[ωB97M-V//ωB97X-D3(BJ)] gas-phase abstraction Cu(dmap)_2 + CH₃ → Cu(CH₃N(CH₃)CH₂C(CH₃)O)(dmap) + CH₄, dmap = 1-dimethylamino-2-propoxide, dmap: 1-dimethylamino-2-propoxide (remark: this method missed its lab check on activation energies; spin-contaminated): activation enthalpy at 298 K (from separated reactants, singlet path) = 21.2 kJ/mol
[r2SCAN-D4//ωB97X-D3(BJ)] the gas-phase protolysis Rh(C2H4)2Cp + CH3CH2OH → Rh(CH3CH2O)(C2H4)2 + CpH (remark: the same calculation in ωB97M-V missed its lab check on activation energies; the saddle lies below the separated products): activation enthalpy at 298 K (from separated reactants, singlet path) = 100.7 kJ/mol
[PW6B95-D3(BJ)//ωB97X-D3(BJ)] gas-phase abstraction Cu(P(CH3)3)(acac) + H → Cu(CH3C(O)CHC(CH2)O)(P(CH3)3) + H2, acac: acetylacetonate (remark: the same calculation in ωB97M-V missed its lab check on activation energies): activation enthalpy at 298 K (from separated reactants, doublet path) = 17.6 kJ/mol
[PW6B95-D3(BJ)//ωB97X-D3(BJ)] the gas-phase abstraction Ga(CH3)3 + Br → Ga(CH2)(CH3)2 + HBr (remark: the same calculation in ωB97M-V missed its lab check on activation energies; the saddle lies below the separated products): activation enthalpy at 298 K (from separated reactants, doublet path) = 36.9 kJ/mol
[PBE0-D3(BJ)//ωB97X-D3(BJ)] Sn(CH₃)₄ + SiCl(CH₃)₃ → Sn(CH₃)₃Cl + Si(CH₃)₄ (gas-phase ligand exchange) (remark: not checked against measurements): activation enthalpy at 298 K (from separated reactants, singlet path) = 192.9 kJ/mol
[PBE0-D3(BJ)//ωB97X-D3(BJ)] gas-phase silylation Cu(hfac)(cod) + SiH4 → Cu(SiH3)(cod) + Hhfac, Hhfac: hexafluoroacetylacetone (enol), cod: 1,5-cyclooctadiene, hfac: hexafluoroacetylacetonate (remark: not checked against measurements; the saddle lies below the separated products): activation enthalpy at 298 K (from separated reactants, singlet path) = 103.7 kJ/mol
[r2SCAN-D4//ωB97X-D3(BJ)] SiHCl₃ + BBr₃ → SiBrCl₃ + BHBr₂ (gas-phase ligand exchange) (remark: not checked against measurements): activation enthalpy at 298 K (from separated reactants, singlet path) = 98.4 kJ/mol
[r2SCAN-D4//ωB97X-D3(BJ)] gas-phase reaction MoCl5 + SiH3OH → Mo(OSiH3)Cl4 + HCl, second reactant: a molecular model of a lone silanol, in its smallest model; surface modeled: silica (remark: not checked against measurements): activation enthalpy at 298 K (from separated reactants, doublet path) = -3.7 kJ/mol
[CCSD(T)//PBE0-D3(BJ)] the gas-phase reaction RhF3 + H2 → RhHF2 + HF (remark: not checked against measurements; the program warned about an electronic state; oxidative addition wasn't searched): activation enthalpy at 298 K (one step, from separated reactants) = 29.7 kJ/mol
[PW6B95-D3(BJ)//ωB97X-D3(BJ)] protonolysis reaction Al(C₂H₅)₂I(g) + HI(g) → Al(C₂H₅)I₂(g) + C₂H₆(g) (remark: the same calculation in ωB97M-V missed its lab check on activation energies): activation enthalpy at 298 K (from separated reactants, singlet path) = -0.4 kJ/mol
[ωB97M-V//ωB97X-D3(BJ)] homogeneous gas-phase step Cu(Me-amd) + H ⟶ Cu(CH₃NC(CH₃)NCH₂) + H₂, with Me-amd = N,N'-dimethylacetamidinate, Me-amd: N,N'-dimethylacetamidinate (remark: this method missed its lab check on activation energies): activation enthalpy at 298 K (from separated reactants, doublet path) = -69.5 kJ/mol
[PBE0-D3(BJ)//ωB97X-D3(BJ)] protonolysis reaction Sn(CH₃O)₂Cl₂(g) + CH₃OH(g) → Sn(CH₃O)₃Cl(g) + HCl(g) (remark: the same calculation in ωB97M-V missed its lab check on activation energies; the saddle lies below the separated products): activation enthalpy at 298 K (from separated reactants, singlet path) = 36.9 kJ/mol
[PBE0-D3(BJ)//ωB97X-D3(BJ)] the gas-phase protolysis TiCp(OH)Cl2 + H2O → TiCp(OH)2Cl + HCl (remark: the same calculation in ωB97M-V missed its lab check on activation energies; the saddle lies below the separated products): activation enthalpy at 298 K (from separated reactants, singlet path) = 24.7 kJ/mol
[PBE0-D3(BJ)//ωB97X-D3(BJ)] gas-phase reaction Sn(N(CH₃)₂)4 + Al(CH₃)₃ → Sn(N(CH₃)₂)3(CH₃) + Al(N(CH₃)₂)(CH₃)₂ (remark: not checked against measurements): activation enthalpy at 298 K (from separated reactants, singlet path) = -55.9 kJ/mol
[CCSD(T)//ωB97X-D3(BJ)] the gas-phase protolysis SiHCl(OCH3)2 + CH3OH → SiH(OCH3)3 + HCl (remark: the same calculation in ωB97M-V missed its lab check on activation energies): activation enthalpy at 298 K (from separated reactants, singlet path) = 49.2 kJ/mol
[CCSD(T)//ωB97X-D3(BJ)] BBr₃ + GeH₄ → BHBr₂ + GeH₃Br (gas-phase ligand exchange) (remark: not checked against measurements; its basis overbinds saddles with such heavy atoms, so the barrier is probably too low): activation enthalpy at 298 K (from separated reactants, singlet path) = 93.8 kJ/mol